First-principles data

β-Si3N4(0001) with 6.0 OH and 6.0 NH per nm², carrying the product of O-H* + Ru(tmm)(CO)3 → O-Ru(CO)3(tmm·H)*, reaction Ru(CO)3(tmm·H)* + H2 → RuH(CO)3* + tmm·H2, cell footprint 1.50 nm², gas pressure set to 10 Pa by transition-state theory on ωB97M-V//r²SCAN+rVV10 (remark: not checked against measurements; the slab has a lower form; with estimated vibrations) -> log10 of the rate constant of the reaction from the adsorbed state in s⁻¹ (250 °C) -3.0